Calculated properties

DFT-HSE06 predicts that Cu on In's site in bixbyite In2O3 [Ia-3] (charge +1, spin 3/2, on the In site with 6 O at a mean 2.18 Å, about C1 symmetry, nucleus: O with 1 Cu at 2.07 Å and 3 In at 2.18 to 2.26 Å, 2.07 Å from the atom with the most spin) (remark: the ground state is unsure) has a net p spin on the atom (in its PAW sphere) of 0.199 electrons.
TASK on r2SCAN geometries gives InGaZnO4 (R3m) with Nb on 25% of the Zn sites (3.1×10²¹ cm⁻³) (crystal with Ga and Zn in separate layers, periodic array of neutral dopants, at the undoped r2SCAN lattice, no spin-orbit coupling) (remark: not checked against measurements; the valence band edge is ill-defined) a mean energy of the second-lowest majority-spin Nb d level in the conduction band (above the valence band edge) of 5.40 eV, a bottom of the second-lowest majority-spin Nb d level in the conduction band (above the valence band edge) of 5.11 eV, a top of the second-lowest majority-spin Nb d level in the conduction band (above the valence band edge) of 5.60 eV, a filling of the second-lowest majority-spin Nb d level in the conduction band of 0.0 % and a share on Nb of the second-lowest majority-spin Nb d level in the conduction band of 63 %.
transition-state theory on r2SCAN+rVV10 predicts that the reaction HfCp(OMe)3 → Hf(C5H5)(OMe)2* + OMe* (with one of the surface's OH pulled off it and onto the Hf, so that the unit has no bond to the surface; HfCp(OMe)3 = (cyclopentadienyl)trimethoxohafnium) on Cu native-oxide surrogate, Cu2O(100) with 5.6 bridging OH per square nanometer (10 Pa gas pressure, 1.43 nm² cell) (remark: this method missed its lab check on sticking probabilities; with estimated vibrations) has a log10 of the prefactor of the reaction from the adsorbed state in s⁻¹ (250 °C) of 13.4 and a log10 of the rate constant of the reaction from the adsorbed state in s⁻¹ (250 °C) of 8.2.
r2SCAN on r2SCAN+rVV10 geometries gives an O atom (bonded to H and C, and to Cu of the surface) of intact adsorbed iPrOH on adsorbate-free Cu (111) facet (1.14 nm⁻² coverage) a Bader charge of O (ground state) of -1.18 e, a Bader charge of O (with the core hole, counting its charge) of -1.07 e and an adsorbate's gain of Bader electrons with the core hole (which overstates the charge transfer) of 0.39.
r2SCAN+rVV10 gives a C atom (in C11H20O2; bonded to H and 2 C) of reacted 2,2,6,6-tetramethyl-3,5-heptanedione (enol) (turned into C12H23O2 (with CH3 from the slab, on Si)) on CH3-functionalized a-SiO2 with 4.1 Si-CH3 sites per nm² (0.34 nm⁻² coverage) (remark: one small patch, and a learned potential made the glass; other products may be lower) a bond length C-H of 1.08 Å, a shortest bond length C-C of 1.34 Å, a longest bond length C-C of 1.51 Å and a height above the adsorbate-free surface's top heavy atom of 0.5 Å.
B3LYP-D4/C-PCM with no outer waters predicts that the aqueous species VO3(OH)²⁻ (tetrahedral geometry, singlet state) has a O-H bond length of the most positive H of 0.969 Å, a zero-point energy of 55.3 kJ/mol and a coordination number of V of 4.
rev-vdW-DF2 predicts that the In_Si defect in the topmost plane of the Si-terminated (110) surface of Mo3Si has a height of In above the clean surface's top atoms of 0.47 Å, a displacement of In from the lattice site of 0.48 Å, a distance from In to the nearest Mo of 2.85 Å, a Bader charge of In of -0.03 e and a largest displacement of a host atom of 0.08 Å.
HSE06 on r2SCAN+rVV10 geometries gives vacancy-compensated Ga-doped Hf0.5Zr0.5O2 in the antipolar Pbca structure, 6.25% Ga on cation sites, 1.56% V_O on O sites (in-plane cell vectors of the polar phase's (111) plane scaled by +3% biaxial strain, own orientation of lowest energy, one special quasi-random Hf15Zr15Ga2O63 cell) (remark: not checked against measurements) a calculated band gap (counting any defect levels) of 5.39 eV.